Calculated properties

Ba2MgSi2O7 [P-421m]; r2SCAN meta-GGA; energy of formation -3.22 eV per atom
tetragonal CaHfIr(0 0 1) slab [P4/nmm, #129]; r2SCAN meta-GGA; work function 2.63 eV
cubic Cr3NRh [Pm-3m, #221]; DFT (PBEsol); net moment 0.07 μB per atom
hexagonal Bi2Ge3O9 [P63/m, #176]; HSEsol; net moment 0.00 μB per atom
cubic Al5Mn24 [I-43m, #217]; r2SCAN meta-GGA; shear modulus 61 GPa; Young's modulus 144 GPa
trigonal AgBi4Te7 [P-3m1, #164]; r2SCAN+D4; density 7.66 g/cm³; energy above competing phases 27 meV/atom; states at Fermi level 0.54 per eV per atom
monoclinic As3SbSi2Zn2 [C2, #5]; r2SCANh; calculated least direct gap 1.49 eV; calculated band gap with spin-orbit coupling 1.40 eV; density 4.86 g/cm³; energy above competing phases 32 meV/atom
AgAuSnTe3 [P21/m], (001) surface; the study of adsorption in HSE06 (starting from r2SCAN+rVV10's structures) (remark: on one of two sides that nearly tie); adsorption energy of H by HSE06 -0.037 eV; adsorption energy of CO by HSE06 -0.02 eV; adsorption energy of H less that of CO by HSE06 -0.02 eV
orthorhombic AsCV3 [Cmcm, #63]; r2SCAN meta-GGA; energy of formation -0.60 eV per atom
orthorhombic As2Rb2Si [Ibam, #72]; r2SCAN+rVV10; net moment 0.00 μB per atom
Hf2Zr2O [P-3m1], (0001) surface; r2SCAN+rVV10; work function 4.14 eV
TiTeSe [P21/m], neutral Se vacancy; r2SCAN+rVV10; change of the net moment by a vacancy 0.00 μB